Relaxed structures from a DFT study of interstitial Cu at the In core of the perfect 60° dislocation in InP (F-43m)

They can include metastable forms and reference structures, such as a clean host or a free molecule. Learned potentials proposed many of the starting structures, and made any amorphous part.

The defect in the dipole's cell (CuIn288P288, charge +1), relaxed in r2SCAN:
577
Lattice="19.6787 -20.5315 -0.9592 23.5939 20.5315 0.4259 0 0 16.707" pbc="T T T"
P 23.933 -3.854 -0.091
In 19.032 -2.973 -0.067
In 26.331 -2.975 -0.074
P 16.699 -3.886 0.038
P 21.716 -7.259 0.125
In 24.121 -6.42 0.091
P 21.518 -17.534 0.215
In 23.975 -16.663 0.207
P 24.139 -14.095 0.227
In 26.585 -13.27 0.233
P 26.65 -10.682 0.199
In 21.781 -9.822 0.203
P 29.148 -7.264 0.216
In 16.907 -6.422 0.208
In 31.556 -6.244 0.223
P 31.654 -3.579 0.161
P 11.416 -0.631 0.238
In 16.814 -16.679 0.275
P 16.953 -14.126 0.341
In 19.349 -13.243 0.266
P 19.382 -10.686 0.264
In 29.1 -9.864 0.251
In 14.625 -9.849 0.401
P 14.553 -7.32 0.411
In 34.257 -2.89 0.44
P 12.247 -10.713 0.539
In 12.056 -3.084 0.456
In 9.828 -6.617 0.645
P 42.142 -0.465 0.59
In 37.485 0.442 0.624
P 35.013 -0.407 0.704
P 7.413 -7.332 0.77
P 9.799 -4.129 0.804
P 38.007 2.96 0.775
In 5.356 -2.934 0.934
In 33.453 4.068 0.945
In 35.862 7.304 0.894
P 33.445 6.572 1.005
P 6.036 -0.449 1.145
In 1.321 0.465 1.11
P 31.094 3.181 1.068
In 31.02 10.685 1.11
In 8.566 0.382 1.164
P 9.211 2.895 1.195
In 28.665 7.354 1.176
P 28.623 9.876 1.21
In 11.791 3.598 1.275
P 11.776 6.245 1.259
P 26.315 6.423 1.303
In 14.187 7.204 1.321
P 14.214 9.822 1.265
P 21.488 9.818 1.345
In 16.65 10.671 1.33
In 23.887 10.694 1.31
P 16.735 13.255 1.338
In 26.349 14.152 1.301
P 16.851 2.956 1.437
In 26.451 3.881 1.354
P 19.114 6.393 1.38
In 21.516 7.26 1.37
P 23.955 13.249 1.35
In 19.181 14.096 1.374
P 19.412 16.657 1.444
P 26.544 16.7 1.398
In 21.87 17.547 1.444
P 14.915 -0.56 1.456
P 24.11 2.961 1.457
In 19.253 3.829 1.465
In 17.249 0.406 1.621
P 22.16 -0.464 1.702
P 29.326 -0.424 1.709
In 24.522 0.428 1.688
P 20.283 -3.852 2.029
P 27.685 -3.811 2.047
In 22.661 -2.989 1.982
In 31.431 0.858 2.019
In 15.49 -3.007 2.106
In 30.131 -2.894 2.134
P 25.381 -7.248 2.192
In 20.487 -6.404 2.206
In 27.804 -6.395 2.227
In 20.359 -16.661 2.309
P 20.526 -14.102 2.349
In 22.943 -13.237 2.316
P 30.296 -10.755 2.349
P 22.995 -10.669 2.293
In 25.417 -9.828 2.276
P 18.112 -7.278 2.296
P 32.752 -7.173 2.334
P 17.94 -17.569 2.354
In 15.81 -13.235 2.44
In 18.192 -9.825 2.356
P 15.81 -10.697 2.477
In 13.362 -6.48 2.513
In 35.223 -6.394 2.469
P 13.215 -3.961 2.523
P 35.42 -3.816 2.531
In 11.053 -9.909 2.643
In 37.933 -2.991 2.582
P 11.017 -7.402 2.715
P 38.572 -0.483 2.706
In 41.024 0.434 2.685
In 34.055 0.685 2.832
In 6.288 -6.442 2.876
In 8.768 -3.177 2.918
In 36.955 3.923 2.876
P 6.369 -3.909 3.003
P 34.56 3.165 3.012
P 37.016 6.448 2.967
In 32.264 7.377 3.109
P 2.447 -0.428 3.195
In 4.915 0.461 3.228
In 29.922 4.051 3.168
P 32.222 9.887 3.182
P 9.517 -0.735 3.283
P 5.479 2.991 3.253
In 7.988 3.789 3.28
P 8.107 6.375 3.286
P 29.872 6.556 3.251
In 10.576 7.16 3.344
In 13.017 10.731 3.345
In 27.449 10.727 3.311
In 13.546 0.253 3.416
P 13.133 2.835 3.384
P 27.649 3.012 3.449
P 15.451 6.368 3.425
In 25.116 7.283 3.395
P 17.865 9.811 3.422
P 25.071 9.831 3.391
In 20.284 10.672 3.433
P 27.484 13.263 3.376
In 22.787 14.114 3.447
In 15.544 3.781 3.493
In 22.89 3.848 3.528
P 22.736 6.4 3.455
In 17.871 7.236 3.459
P 20.369 13.235 3.458
P 23.015 16.669 3.525
In 25.435 17.59 3.498
P 20.513 2.97 3.567
P 18.535 -0.458 3.747
P 25.763 -0.472 3.809
In 20.903 0.428 3.752
In 28.08 0.504 3.755
P 23.934 -3.851 4.098
In 19.043 -2.975 4.093
In 26.342 -2.991 4.094
P 16.707 -3.884 4.209
P 21.714 -7.259 4.301
P 29.097 -7.192 4.335
In 24.116 -6.414 4.264
P 31.579 -3.57 4.286
P 21.519 -17.533 4.391
In 23.976 -16.661 4.383
P 24.141 -14.092 4.403
In 26.587 -13.265 4.408
In 19.348 -13.243 4.443
P 19.382 -10.686 4.44
P 26.647 -10.674 4.373
In 21.779 -9.822 4.378
In 29.082 -9.813 4.405
In 16.907 -6.421 4.383
In 31.526 -6.229 4.386
P 11.414 -0.631 4.412
In 16.813 -16.679 4.451
P 16.953 -14.126 4.518
In 14.626 -9.848 4.577
P 14.552 -7.32 4.588
In 12.05 -3.084 4.63
In 34.218 -2.889 4.597
P 12.247 -10.712 4.715
In 9.828 -6.617 4.821
P 42.144 -0.465 4.767
In 37.48 0.44 4.799
P 7.413 -7.332 4.947
P 35.004 -0.412 4.879
P 9.794 -4.13 4.979
P 38.006 2.959 4.951
In 5.357 -2.934 5.111
In 33.454 4.069 5.121
In 35.863 7.305 5.07
P 31.095 3.183 5.245
P 33.445 6.573 5.182
P 6.037 -0.449 5.322
In 8.566 0.381 5.342
In 1.323 0.466 5.287
In 31.02 10.686 5.286
P 9.212 2.893 5.372
P 11.78 6.238 5.441
In 28.665 7.357 5.352
P 14.218 9.818 5.445
P 28.622 9.878 5.387
In 11.793 3.592 5.455
In 26.449 3.885 5.528
P 26.315 6.426 5.48
In 14.19 7.201 5.5
In 21.515 7.262 5.536
P 21.488 9.82 5.518
In 16.653 10.668 5.509
In 23.888 10.694 5.486
P 23.956 13.249 5.527
P 16.739 13.251 5.518
In 26.349 14.152 5.478
P 14.911 -0.56 5.628
P 16.849 2.956 5.609
P 24.104 2.974 5.63
In 19.252 3.829 5.632
P 19.114 6.393 5.553
In 19.184 14.093 5.553
P 19.417 16.654 5.623
P 26.545 16.7 5.575
In 21.873 17.547 5.623
In 17.245 0.405 5.787
In 24.508 0.445 5.84
P 22.152 -0.458 5.877
P 29.323 -0.418 5.887
In 22.641 -2.984 6.141
P 20.269 -3.854 6.205
P 27.685 -3.808 6.24
In 31.429 0.863 6.203
In 15.482 -3.008 6.271
In 30.132 -2.883 6.309
P 25.376 -7.248 6.367
In 20.483 -6.405 6.379
In 27.797 -6.395 6.403
P 17.939 -17.569 6.531
In 20.359 -16.661 6.485
P 20.526 -14.102 6.525
In 22.943 -13.238 6.492
P 22.993 -10.669 6.469
P 30.286 -10.733 6.5
In 18.191 -9.826 6.532
In 25.414 -9.829 6.452
P 18.109 -7.279 6.472
P 32.74 -7.166 6.493
In 15.809 -13.235 6.617
In 35.214 -6.392 6.639
P 15.809 -10.698 6.654
In 13.362 -6.481 6.69
P 13.209 -3.962 6.695
P 35.404 -3.813 6.689
In 11.053 -9.908 6.82
In 37.924 -2.991 6.751
P 11.017 -7.403 6.892
P 38.57 -0.484 6.88
In 41.024 0.433 6.86
In 34.056 0.685 7.008
In 6.288 -6.441 7.053
In 8.771 -3.177 7.097
In 36.955 3.923 7.052
P 37.016 6.448 7.144
P 6.371 -3.908 7.181
P 34.56 3.165 7.188
In 29.923 4.056 7.343
In 32.264 7.379 7.286
P 2.447 -0.428 7.372
In 4.916 0.461 7.406
P 5.48 2.992 7.429
P 29.872 6.561 7.428
P 32.222 9.888 7.359
P 9.52 -0.735 7.461
In 7.99 3.791 7.455
P 8.107 6.378 7.46
In 10.572 7.174 7.51
In 13.012 10.738 7.515
In 27.45 10.729 7.488
In 13.549 0.251 7.595
P 13.137 2.833 7.563
P 27.649 3.019 7.626
P 15.454 6.366 7.603
P 22.732 6.418 7.628
In 17.875 7.233 7.635
In 25.118 7.286 7.573
P 17.869 9.808 7.601
P 25.072 9.833 7.568
In 20.287 10.668 7.611
P 20.372 13.232 7.636
P 27.484 13.264 7.553
In 22.789 14.113 7.624
P 20.506 2.979 7.74
In 15.548 3.779 7.67
In 22.875 3.873 7.69
P 23.017 16.668 7.702
In 25.437 17.59 7.676
P 18.52 -0.454 7.919
In 20.882 0.438 7.914
In 28.084 0.514 7.928
P 25.746 -0.422 7.983
In 26.258 -2.939 8.18
P 23.892 -3.856 8.28
In 19.007 -2.972 8.251
In 24.11 -6.423 8.436
P 16.682 -3.89 8.379
P 31.599 -3.572 8.449
P 26.647 -10.677 8.547
P 21.709 -7.26 8.477
P 29.11 -7.206 8.497
P 21.518 -17.534 8.568
In 16.813 -16.679 8.628
In 23.976 -16.662 8.56
P 24.14 -14.093 8.58
In 26.586 -13.268 8.584
In 19.348 -13.244 8.619
P 19.38 -10.687 8.617
In 21.778 -9.825 8.555
In 29.087 -9.828 8.575
In 16.906 -6.425 8.561
In 31.538 -6.233 8.56
P 11.416 -0.631 8.59
P 16.952 -14.126 8.695
In 14.625 -9.85 8.754
P 14.551 -7.321 8.765
In 12.056 -3.085 8.808
In 34.236 -2.888 8.771
P 12.246 -10.713 8.892
P 42.142 -0.465 8.943
In 9.829 -6.616 8.998
In 37.484 0.441 8.976
P 7.414 -7.331 9.124
P 35.009 -0.411 9.054
P 38.006 2.96 9.128
P 9.799 -4.129 9.157
In 35.862 7.305 9.247
In 5.358 -2.934 9.289
In 33.454 4.069 9.297
P 31.092 3.188 9.421
P 33.444 6.573 9.359
P 6.038 -0.448 9.499
In 8.568 0.382 9.519
In 1.321 0.466 9.464
P 9.213 2.895 9.548
In 28.666 7.36 9.53
In 31.022 10.687 9.464
In 11.793 3.598 9.629
P 11.778 6.247 9.61
P 14.216 9.822 9.616
P 28.623 9.881 9.564
In 26.458 3.889 9.711
P 19.115 6.393 9.734
P 26.317 6.43 9.659
In 14.19 7.204 9.674
In 21.517 7.26 9.721
P 21.49 9.818 9.699
In 16.652 10.669 9.682
In 23.889 10.695 9.664
P 23.957 13.249 9.704
P 16.735 13.254 9.688
In 19.182 14.093 9.726
In 26.35 14.152 9.655
P 14.913 -0.561 9.81
P 16.851 2.956 9.79
P 24.09 3.033 9.797
In 19.253 3.831 9.814
P 19.412 16.655 9.793
P 26.547 16.7 9.753
In 21.87 17.547 9.796
P 22.125 -0.439 10.044
In 17.246 0.406 9.971
In 24.451 0.523 9.978
P 29.325 -0.421 10.061
In 22.543 -2.969 10.282
P 20.204 -3.866 10.367
P 27.724 -3.844 10.365
In 31.435 0.867 10.369
P 25.371 -7.26 10.538
In 15.489 -3.008 10.457
In 30.194 -2.857 10.48
P 22.99 -10.672 10.647
In 25.413 -9.845 10.629
In 27.8 -6.463 10.565
In 20.486 -6.413 10.561
P 17.939 -17.569 10.708
In 20.359 -16.662 10.662
P 20.525 -14.103 10.702
In 22.941 -13.24 10.669
P 30.289 -10.736 10.676
In 18.189 -9.829 10.71
P 18.109 -7.282 10.652
P 32.746 -7.167 10.668
In 15.808 -13.237 10.794
P 15.808 -10.699 10.831
In 35.22 -6.392 10.814
In 13.362 -6.481 10.867
P 13.214 -3.961 10.875
P 35.413 -3.813 10.865
In 37.93 -2.991 10.927
In 11.054 -9.908 10.997
In 41.023 0.433 11.038
P 11.017 -7.402 11.069
P 38.57 -0.483 11.058
In 6.289 -6.441 11.23
In 34.06 0.683 11.182
In 36.954 3.922 11.229
In 8.773 -3.177 11.274
P 37.015 6.447 11.321
P 6.372 -3.908 11.358
P 34.56 3.164 11.364
P 2.447 -0.428 11.549
In 29.924 4.059 11.523
In 32.266 7.378 11.464
P 32.223 9.888 11.536
P 9.521 -0.734 11.638
In 4.916 0.461 11.582
P 5.48 2.992 11.606
In 7.99 3.791 11.632
P 8.107 6.378 11.637
P 29.873 6.563 11.605
P 13.136 2.836 11.738
In 10.574 7.171 11.687
P 25.072 9.834 11.746
In 13.015 10.735 11.69
In 27.45 10.729 11.666
P 27.485 13.265 11.731
In 13.549 0.253 11.773
P 27.656 3.01 11.806
In 15.547 3.781 11.848
P 15.453 6.368 11.779
P 22.734 6.413 11.815
In 17.873 7.235 11.814
In 25.117 7.287 11.751
P 17.866 9.81 11.776
In 20.286 10.67 11.788
P 20.369 13.233 11.811
In 22.787 14.114 11.8
P 20.507 2.979 11.925
In 22.879 3.865 11.897
P 23.014 16.669 11.877
In 25.435 17.59 11.852
In 25.905 -2.733 12.105
P 18.526 -0.456 12.105
P 25.708 -0.255 12.119
In 20.885 0.441 12.11
In 28.124 0.502 12.125
P 23.744 -3.888 12.423
In 19.024 -2.97 12.458
In 24.14 -6.447 12.627
Cu 28.014 -3.99 12.576
P 16.694 -3.887 12.567
P 31.613 -3.569 12.644
P 21.519 -17.534 12.745
In 23.976 -16.662 12.737
P 26.65 -10.676 12.727
In 21.778 -9.824 12.736
P 21.722 -7.258 12.659
P 29.111 -7.201 12.694
In 16.905 -6.423 12.739
In 31.547 -6.235 12.736
In 16.813 -16.679 12.805
P 24.141 -14.092 12.757
In 26.587 -13.268 12.762
In 19.348 -13.244 12.797
P 19.381 -10.687 12.795
In 29.091 -9.833 12.754
P 11.417 -0.631 12.769
P 16.953 -14.126 12.872
In 14.624 -9.85 12.932
P 14.551 -7.321 12.942
In 34.248 -2.888 12.949
In 12.057 -3.084 12.986
P 12.246 -10.714 13.069
P 42.143 -0.465 13.12
In 9.828 -6.616 13.176
P 35.006 -0.408 13.233
In 37.482 0.442 13.154
P 7.413 -7.331 13.301
P 9.8 -4.129 13.334
P 38.006 2.96 13.305
In 35.861 7.303 13.424
In 5.357 -2.934 13.465
In 33.452 4.064 13.476
P 33.444 6.568 13.536
In 1.322 0.466 13.64
P 31.093 3.176 13.597
In 31.021 10.687 13.641
P 6.037 -0.449 13.675
In 8.567 0.381 13.695
P 9.212 2.895 13.725
In 28.665 7.358 13.708
P 28.623 9.879 13.741
In 11.793 3.597 13.805
P 11.778 6.245 13.787
P 26.316 6.427 13.835
P 14.214 9.822 13.794
In 23.888 10.695 13.841
In 26.349 14.152 13.832
In 26.456 3.886 13.887
P 19.114 6.394 13.912
In 14.189 7.204 13.851
In 21.515 7.261 13.902
P 21.488 9.819 13.876
In 16.651 10.67 13.86
P 16.735 13.255 13.866
P 23.955 13.25 13.881
In 19.182 14.094 13.903
P 26.545 16.7 13.929
P 14.915 -0.56 13.988
P 16.851 2.956 13.968
P 24.102 2.996 13.998
In 19.253 3.831 13.999
P 19.413 16.656 13.972
In 21.87 17.547 13.974
P 22.137 -0.448 14.237
In 17.248 0.407 14.155
P 29.33 -0.459 14.251
In 24.476 0.475 14.26
P 20.25 -3.856 14.568
In 15.49 -3.007 14.638
In 22.607 -2.963 14.55
In 31.421 0.855 14.555
P 25.404 -7.249 14.734
In 20.487 -6.407 14.739
In 30.251 -2.902 14.742
In 20.36 -16.661 14.839
In 22.944 -13.238 14.846
P 22.996 -10.669 14.824
In 25.419 -9.832 14.81
P 18.111 -7.279 14.826
In 27.863 -6.49 14.842
P 27.881 -3.928 14.762
P 17.94 -17.569 14.884
P 20.527 -14.102 14.879
P 30.288 -10.739 14.859
In 18.19 -9.827 14.887
P 32.746 -7.167 14.85
In 15.808 -13.236 14.971
P 15.809 -10.698 15.008
In 13.362 -6.481 15.044
In 35.22 -6.389 14.993
P 13.214 -3.961 15.054
P 35.413 -3.811 15.05
In 37.929 -2.991 15.106
In 11.053 -9.909 15.174
P 11.017 -7.403 15.246
P 38.572 -0.483 15.234
In 41.024 0.434 15.214
In 6.288 -6.441 15.407
In 34.05 0.681 15.366
In 36.953 3.921 15.407
P 6.372 -3.908 15.534
In 8.772 -3.177 15.451
P 34.559 3.161 15.543
P 37.015 6.447 15.498
In 32.264 7.377 15.64
P 2.446 -0.428 15.725
In 29.924 4.05 15.699
P 32.222 9.886 15.712
P 9.52 -0.735 15.815
In 4.915 0.461 15.758
P 5.479 2.991 15.783
In 7.989 3.79 15.809
P 8.107 6.376 15.815
P 29.873 6.556 15.781
In 27.449 10.728 15.842
P 13.135 2.836 15.915
In 10.574 7.17 15.863
In 25.117 7.285 15.928
P 25.072 9.832 15.922
In 13.013 10.735 15.869
P 27.484 13.264 15.907
In 13.549 0.253 15.95
P 27.652 3.01 15.979
In 15.546 3.781 16.026
P 15.451 6.369 15.956
P 22.734 6.409 15.992
In 17.872 7.236 15.991
P 17.865 9.811 15.954
In 20.284 10.671 15.965
P 20.368 13.234 15.989
In 22.786 14.114 15.977
In 25.434 17.59 16.028
P 20.511 2.975 16.103
In 22.885 3.861 16.078
P 23.014 16.67 16.055
P 18.531 -0.457 16.284
P 25.766 -0.461 16.331
In 20.894 0.436 16.302
In 28.091 0.503 16.288
